Within r2SCAN, M-dysprosium tantalate (for T = 300 K) is found to have a frequency below which heat is carried in 100 nm grains (50%) of 86 cm-1 and a frequency below which heat is carried in 100 nm grains (90%) of 363 cm-1.

MnCu2GeTe2S2 (#5) (for T = 300 K) was studied in r2SCAN, where its frequency below which heat is carried in 100 nm grains (50%) equals 42 cm-1 and its frequency below which heat is carried in 100 nm grains (90%) equals 81 cm-1.

Within r2SCAN, Ba2LaAsO6 (Fm-3m) (at 600 K) is found to have a frequency below which heat is carried in 100 nm grains (50%) of 101 cm-1 and a frequency below which heat is carried in 100 nm grains (90%) of 290 cm-1.

NaGe2N3 (Cmc21) (at 300 K) was studied in r2SCAN, where its frequency below which heat is carried in 100 nm grains (50%) equals 118 cm-1 and its frequency below which heat is carried in 100 nm grains (90%) equals 261 cm-1.

Within r2SCAN, NiInCr4S8 (F-43m) (at 600 K) is found to have a frequency below which heat is carried in 100 nm grains (50%) of 69 cm-1 and a frequency below which heat is carried in 100 nm grains (90%) of 183 cm-1.

La4N2S3 (#12) (for T = 300 K) was studied in r²SCAN+rVV10, where its frequency below which heat is carried in 100 nm grains (50%) equals 66 cm-1 and its frequency below which heat is carried in 100 nm grains (90%) equals 149 cm-1.

Within r2SCAN, AlScAg2O4 (#164) (for T = 600 K) is found to have a frequency below which heat is carried in 100 nm grains (50%) of 148 cm-1 and a frequency below which heat is carried in 100 nm grains (90%) of 361 cm-1.

AlScSr2O5 (#46) (for T = 600 K) was studied in r2SCAN, where its frequency below which heat is carried in 100 nm grains (50%) equals 118 cm-1 and its frequency below which heat is carried in 100 nm grains (90%) equals 527 cm-1.

TiSrTeO6 (#163) (for T = 600 K) was studied in r2SCAN, where its frequency below which heat is carried in 100 nm grains (50%) equals 70 cm-1 and its frequency below which heat is carried in 100 nm grains (90%) equals 245 cm-1.

Within r2SCAN, PtEu2BaO5 (#117) (for T = 300 K) is found to have a frequency below which heat is carried in 100 nm grains (50%) of 70 cm-1 and a frequency below which heat is carried in 100 nm grains (90%) of 275 cm-1.

CaAl12O19 (P63mc) (at 300 K) was studied in r2SCAN, where its frequency below which heat is carried in 100 nm grains (50%) equals 234 cm-1 and its frequency below which heat is carried in 100 nm grains (90%) equals 490 cm-1.

Within r²SCAN+U, Mn3Sr4O10 (#64) (for T = 600 K) is found to have a frequency below which heat is carried in 100 nm grains (50%) of 93 cm-1 and a frequency below which heat is carried in 100 nm grains (90%) of 557 cm-1.

Na2PbO2 (Pbcn) (at 300 K) was studied in r2SCAN, where its frequency below which heat is carried in 100 nm grains (50%) equals 34 cm-1 and its frequency below which heat is carried in 100 nm grains (90%) equals 302 cm-1.

Within r2SCAN, AgGeSiP3 (#8) (for T = 600 K) is found to have a frequency below which heat is carried in 100 nm grains (50%) of 68 cm-1 and a frequency below which heat is carried in 100 nm grains (90%) of 174 cm-1.

Within r2SCAN, marcasite-type RuP2 (Pnnm) (at 600 K) is found to have a frequency below which heat is carried in 100 nm grains (50%) of 155 cm-1 and a frequency below which heat is carried in 100 nm grains (90%) of 312 cm-1.

brownmillerite AlMnSr2O5 (for T = 300 K) was studied in r²SCAN+U, where its frequency below which heat is carried in 100 nm grains (50%) equals 99 cm-1 and its frequency below which heat is carried in 100 nm grains (90%) equals 466 cm-1.